1. exchange reaction B(CH3)3(g) + GeH4(g) → BH(CH3)2(g) + GeH3CH3(g): transition-state theory with Eckart tunneling on ωB97M-V//ωB97X-D3(BJ) (remark: not checked against measurements) log10 of the reaction probability per collision (100 °C, high-pressure limit) -25.2, log10 of the reaction probability per collision (200 °C, high-pressure limit) -20.9, log10 of the reaction probability per collision (300 °C, high-pressure limit) -18.0, log10 of the reaction probability per collision (400 °C, high-pressure limit) -16.0
2. α-cristobalite SiO2(101) with 4.9 single silanols per nm², after adding 2.5 HCl per nm², one impact of a neutral 50 eV Ar atom, incident along the normal, on a line that passes 1.64 Å from O 0.3 Å below the top and 1.97 Å from H at the top, slab at 0 K, depths below the host's highest atom, negative above it: r2SCAN molecular dynamics (remark: one trajectory, not a mean) kinetic energy of the projectile (at 26.1 fs) 44.48 eV, kinetic energy of the projectile (at 30.5 fs) 41.53 eV, kinetic energy of the projectile (at 40.1 fs) 14.91 eV, kinetic energy of the projectile (at 49.9 fs) 10.41 eV, kinetic energy of the projectile (at 106.9 fs) 1.82 eV, kinetic energy of the projectile (at 285.9 fs) 1.16 eV
3. zinc blende indium phosphide (F-43m), Be_In–Si_In center, charge 0, Cs symmetry, atom: the defect's Si, with 4 P as neighbours: r2SCAN meta-GGA (remark: further local modes may be missing; the cell may be too small) on-site force constant (stiffest axis, with all other atoms held) 11.8 eV/Å², on-site force constant (middle axis, with all other atoms held) 11.5 eV/Å², on-site force constant (softest axis, with all other atoms held) 11.2 eV/Å²
4. the reaction H2* → 2 H* on Ru(0001) precovered with 2.9 CH2CHCH2 per nm², 1.02 nm² cell: r2SCAN+rVV10//rev-vdW-DF2 (remark: the same calculation in rev-vdW-DF2 missed its lab check on clean surfaces' barriers) activation barrier from the adsorbed reactant 0.01 eV, reverse activation barrier from the separately adsorbed products 0.85 eV, energy of the transition state relative to the gas-phase reactant -0.59 eV, energy of the transition state less that on the clean surface, both relative to the gas 0.08 eV
5. bixbyite indium oxide, Os_In, charge +1, spin 1, on the In site with 6 O at a mean 2.18 Å, about Ci symmetry, nucleus: In with 6 O at 2.12 to 2.29 Å, 3.36 Å from the atom with the most spin, mean of 2 alike: r2SCAN on HSE06 geometries quadrupole coupling eQVzz/h of ¹¹⁵In 156 MHz, net spin on the atom (in its Voronoi cell) 0.013 electrons
6. the reaction AlH* → Al* + H* on Ni(111): rev-vdW-DF2 (remark: the saddle is mainly another motion than the bond's breaking) Al-H distance in the transition state (breaking bond) 1.64 Å, magnitude of the transition state's imaginary frequency (rigid slab) 668 cm-1, net Bader charge on the adsorbate in the transition state 0.92 e, zero-point correction to the forward barrier -0.04 eV
7. the reaction CH3N(CH2)CH2CH2N* → CH2N(CH2)CH2CH2N* + H* on Co/Si-terminated CoSi2(110): r2SCAN+rVV10//rev-vdW-DF2 (remark: not checked against measurements) reaction energy (each species adsorbed separately) 0.19 eV
8. zinc-blende GaAs (F-43m), Pt on Ga's site, charge +1, spin 1, about Cs symmetry, nucleus: Ga with 4 As at 2.44 to 2.47 Å, 4.04 Å from the atom with the most spin, mean of 3 alike: r2SCAN on HSE06 geometries (remark: the ground state is unsure; sensitive to the k-mesh) net spin on the atom (in its Voronoi cell) 0.026 electrons